Simulation summary

- Cd3Al2Pb3C2 in P-6m2, #187, under an applied pressure of 3 GPa: WC density of states within about 0.2 eV of the Fermi energy 0.424 states/eV per atom
- Heusler NbRu2Al, under an applied pressure of 1.5 GPa: PBE density of states within about 0.2 eV of the Fermi energy 0.078 states/eV per atom